Computed values

Calculations on the second intermediate in the aqueous cleavage of the Ge-O bond of Ge(OH)F2-OSiH3 (a cluster model of SiGe's oxide) by HCl (3 further explicit waters, etchant at 1 mol/L, its parts already together, associative path; at this point: adduct) with ωB97M-V/SMD//B3LYP-D4 yield a bond order (Wiberg) of the Ge–O linkage to the departing fragment of 0.64, a partial charge on the central Ge from IAO population analysis of 1.65 e, an IAO charge q(O) of the leaving atom of -1.00 e and a Ge-Cl WBO (newly formed bond) of 0.71.